Calculated properties

According to BEEF-vdW (VASP, free layers: 2, layers: 5), O2 on Nb(110) precovered with 1/2 ML O has an O2 dissociation barrier of 0.00 eV, a dissociative adsorption energy of O2 of -7.80 eV and a surface work function φ prior to O2 adsorption of 5.17 eV.
According to PET-MAD (a learned potential), O2 on a monolayer of Rh on Ir(111), with oxygen at 3/8 ML, away from the pair has an O2 dissociation barrier of 0.00 eV and a dissociative adsorption energy of O2 of -4.42 eV.
At the PET-MAD (a learned potential) level, O2 on Os(0001) at -3% strain, with oxygen at 1/2 ML shows an O2 dissociation barrier of 0.00 eV and a dissociative adsorption energy of O2 of -5.04 eV.
At the the mean of r2SCAN and BEEF-vdW level, O2 on Cd_ML/W(110) (θ_O = 1/4 ML) (remark: a saddle wasn't confirmed) shows an O2 dissociation barrier of 0.00 eV, a dissociative adsorption energy of O2 of -3.29 eV and a surface work function φ prior to O2 adsorption of 4.74 eV.
At the PET-MAD (a learned potential) level, O2 on Rh(111) precovered with 1/2 ML O shows an O2 dissociation barrier of 0.00 eV and a dissociative adsorption energy of O2 of -3.18 eV.
At the PET-MAD (a learned potential) level, O2 on a one-atom-thick Zn overlayer on Ru(0001) (strained by -4.5%, no coadsorbates) shows an O2 dissociation barrier of 0.00 eV and a dissociative adsorption energy of O2 of -5.68 eV.
At the PET-MAD (a learned potential) level, O2 on Zn(0001) precovered with 1/2 ML O shows an O2 dissociation barrier of 0.00 eV and a dissociative adsorption energy of O2 of -9.61 eV.
According to the mean of r2SCAN and BEEF-vdW, O2 on Ti(0001) precovered with 1/4 ML O has an O2 dissociation barrier of 0.00 eV, a dissociative adsorption energy of O2 of -11.3 eV and a surface work function φ prior to O2 adsorption of 4.37 eV.
At the PET-MAD (a learned potential) level, O2 on Pd(111), with oxygen at 3/8 ML, beside the pair shows an O2 dissociation barrier of 0.00 eV and a dissociative adsorption energy of O2 of -1.79 eV.
At the PET-MAD (a learned potential) level, O2 on a monolayer of Zn on Os(0001) at -4.9% strain, bare shows an O2 dissociation barrier of 0.00 eV and a dissociative adsorption energy of O2 of -5.67 eV.
According to the mean of r2SCAN and BEEF-vdW, O2 on Co(0001), with oxygen at 1/4 ML has an O2 dissociation barrier of 0.00 eV and a dissociative adsorption energy of O2 of -3.14 eV.
At the BEEF-vdW (Quantum ESPRESSO) level, O2 on W(110) subjected to +2% strain in the presence of 1/4 ML of O adatoms shows an O2 dissociation barrier of 0.00 eV, a dissociative adsorption energy of O2 of -7.89 eV and a surface work function φ prior to O2 adsorption of 5.00 eV.
At the PET-MAD (a learned potential) level, O2 on Zr(0001) precovered with 1/2 ML O shows an O2 dissociation barrier of 0.00 eV and a dissociative adsorption energy of O2 of -13.5 eV.
At the the mean of r2SCAN and BEEF-vdW level, O2 on Ir(111) with 3/8 ML of preadsorbed O away from the pair shows an O2 dissociation barrier of 0.00 eV, a dissociative adsorption energy of O2 of -1.87 eV and a surface work function φ prior to O2 adsorption of 6.06 eV.
At the BEEF-vdW (Quantum ESPRESSO) level, O2/Cu(111) (clean surface, strain ε = -4%) shows an O2 dissociation barrier of 0.00 eV, a dissociative adsorption energy of O2 of -2.77 eV and a surface work function φ prior to O2 adsorption of 5.13 eV.
According to PET-MAD (a learned potential), O2 on Pt(111), bare has an O2 dissociation barrier of 0.00 eV and a dissociative adsorption energy of O2 of -4.14 eV.